{"compound": "zincblende GaAs", "system": "zinc–silicon complex (ZnGa–SiAs), charge -1, spin 1/2, about C3v symmetry, nucleus: Zn with 3 As at 2.43 Å and 1 Si at 2.55 Å, part of the defect, 2.55 Å from the atom with the most spin", "method": "r2SCAN on HSE06 geometries", "remark": "the isotropic part lacks core polarization", "a_iso(⁶⁷Zn) [MHz]": -0.24, "⁶⁷Zn anisotropic hyperfine constant b (A∥ = a + 2b) [MHz]": 10.2}
{"compound": "wurtzite GaN", "space_group": "P63mc", "system": "Mn on Ga's site next to Zn on Ga's site, charge 0, spin 3/2, about Cs symmetry, nucleus: Zn with 4 N at 2.00 to 2.13 Å, part of the defect, 3.2 Å from the atom with the most spin", "method": "DFT-HSE06", "remark": "the isotropic part lacks core polarization", "a_iso(⁶⁷Zn) [MHz]": 3.83, "⁶⁷Zn anisotropic hyperfine constant b (A∥ = a + 2b) [MHz]": -0.07}
{"compound": "wurtzite ZnO", "system": "lithium–copper complex (LiZn–CuZn), charge -1, spin 1/2, about Cs symmetry, nucleus: Zn with 4 O at 1.97 to 1.98 Å, 3.25 Å from the atom with the most spin, mean of 2 alike", "method": "PBEsol on HSE06 geometries", "remark": "the isotropic part lacks core polarization", "a_iso(⁶⁷Zn) [MHz]": 0.87, "⁶⁷Zn anisotropic hyperfine constant b (A∥ = a + 2b) [MHz]": 0.82}
{"compound": "InGaZnO4 (indium gallium zinc oxide)", "space_group": "P2/m, monoclinic", "system": "vacancy–zinc complex (VO–ZnGa), Ga and Zn ordered in rows, charge 0, spin 1/2, on the O site with 2 Ga and 2 Zn at a mean 1.99 Å, about Cs symmetry, nucleus: Zn with 4 O at 1.97 to 2.12 Å, part of the defect, 3.35 Å from the atom with the most spin", "method": "PBEsol on HSE06 geometries", "remark": "this charge is never the stable one; the isotropic part lacks core polarization", "a_iso(⁶⁷Zn) [MHz]": 55.2, "⁶⁷Zn anisotropic hyperfine constant b (A∥ = a + 2b) [MHz]": 2.97}
{"compound": "wurtzite AlN", "system": "zinc–oxygen complex (ZnAl–ON), charge +1, spin 1/2, about Cs symmetry, nucleus: Zn with 3 N at 1.92 to 2.13 Å and 1 O at 2.15 Å, part of the defect, 2.13 Å from the atom with the most spin", "method": "r2SCAN on HSE06 geometries", "remark": "the isotropic part lacks core polarization", "a_iso(⁶⁷Zn) [MHz]": -57.4, "⁶⁷Zn anisotropic hyperfine constant b (A∥ = a + 2b) [MHz]": 8.42}
{"compound": "C", "space_group": "Fd-3m, cubic", "system": "substitutional zinc dopant (ZnC), charge -1, spin 1/2, about C3v symmetry, nucleus: Zn with 4 C at 1.78 to 1.85 Å, part of the defect, 1.85 Å from the atom with the most spin", "method": "DD-PBE0 on HSE06 geometries", "remark": "the isotropic part lacks core polarization", "a_iso(⁶⁷Zn) [MHz]": -29.2, "⁶⁷Zn anisotropic hyperfine constant b (A∥ = a + 2b) [MHz]": 27.7}
{"compound": "beta-Ga2O3", "space_group": "C2/m", "system": "Al on Ga's site next to Zn on Ga's site, charge 0, spin 1/2, on the Ga site with 4 O at a mean 1.84 Å and the Ga site with 6 O at a mean 2.00 Å, about C1 symmetry, nucleus: Zn with 4 O at 1.89 to 2.03 Å, part of the defect, 2.03 Å from the atom with the most spin", "method": "r2SCAN on HSE06 geometries", "remark": "the isotropic part lacks core polarization", "a_iso(⁶⁷Zn) [MHz]": -12.0, "⁶⁷Zn anisotropic hyperfine constant b (A∥ = a + 2b) [MHz]": -2.17}
{"compound": "alpha-Al2O3", "space_group": "R-3c", "system": "Ca on Al's site next to Zn on Al's site, charge -1, spin 1/2, about C1 symmetry, nucleus: Zn with 5 O at 1.90 to 2.25 Å, part of the defect, 2.33 Å from the atom with the most spin", "method": "PBEsol on HSE06 geometries", "remark": "the isotropic part lacks core polarization", "a_iso(⁶⁷Zn) [MHz]": -12.8, "⁶⁷Zn anisotropic hyperfine constant b (A∥ = a + 2b) [MHz]": -4.74}